Crystal  Space group  Case  Functional  Remark  Surface energy σ [J/m²]
GaIn₃P₄  #121  (100) surface, 11.5-Å-thick slab  r2SCAN  -  1.08
AlSc₅Zn₄  #123  (101) surface, 13.0-Å-thick slab  r2SCAN+rVV10  -  1.83
GeO₄Ti  #14  (001) surface, 7.4-Å-thick slab  PBEsol  -  1.31
AlPd₈  #139  (001) surface, 3.9-Å-thick slab  HSE06  doubtful: it includes the strain energy of another functional's geometry  1.52
Ti3Cu2  I4/mmm  (110) surface, 8.7 Å film  LDA  doubtful: it includes the strain energy of another functional's geometry  1.98
BiKS₂  #164  (101̄0) surface, 3.5-Å-thick slab  r2SCAN  -  0.55
CaCu₂Ge₂Sc  #164  (112̄0) surface, 4.2-Å-thick slab  r2SCAN  -  1.33
NbPd2  I4/mmm  (110) surface, 9.4 Å film  HSEsol  doubtful: it includes the strain energy of another functional's geometry  2.11
Ge₂V  #139  (100) surface, 9.7-Å-thick slab  WC  doubtful: it includes the strain energy of another functional's geometry  2.01
U2Pd2In  P4/mbm  (100) surface, 11.2 Å film  SOGGA  doubtful: it includes the strain energy of another functional's geometry  1.78
InO₃Sc  #160  (112̄0) surface, 5.1-Å-thick slab  LDA  doubtful: it includes the strain energy of another functional's geometry  1.55
Pt2Cu  I4/mmm  (001) surface, 5.6 Å film  LDA+SOC  -  2.45
MgBeZn2Te4  P3m1  (11-20) surface, 10.6 Å film  HISS  doubtful: it includes the strain energy of another functional's geometry  0.25
Ga₂SSeTe  #8  (010) surface, 5.8-Å-thick slab  MS1  doubtful: it includes the strain energy of another functional's geometry  0.29
Au₂Zr  #139  (100) surface, 7.1-Å-thick slab  HISS  doubtful: it includes the strain energy of another functional's geometry  1.98
Ir₂Si  #62  (001) surface, 15.3-Å-thick slab  SevenNet-l3i5 (machine-learned potential)  -  2.02
Si₂TaTi₂  #127  (101) surface, 9.0-Å-thick slab  r2SCAN  -  2.67
Ag₄Al₃  #71  (100) surface, 7.6-Å-thick slab  HSE03  doubtful: it includes the strain energy of another functional's geometry  0.94
MgTe  #59  (010) surface, 7.0-Å-thick slab  LAK  doubtful: it includes the strain energy of another functional's geometry  0.29
MgS₃Y₂  #164  (112̄0) surface, 7.6-Å-thick slab  HSE06  doubtful: it includes the strain energy of another functional's geometry  1.03
BaPtSr  #216  (110) surface, 10.5-Å-thick slab  sX-LDA  doubtful: it includes the strain energy of another functional's geometry  0.49
CaSr₈  #139  (001) surface, 11.8-Å-thick slab  BEEF-vdW  doubtful: it includes the strain energy of another functional's geometry  0.39
TlCO₂H  #52  (001) surface, 11.7-Å-thick slab  WC  doubtful: it includes the strain energy of another functional's geometry  0.22
AlFeHfPt  #216  (110) surface, 8.7-Å-thick slab  mBEEF  doubtful: it includes the strain energy of another functional's geometry  1.94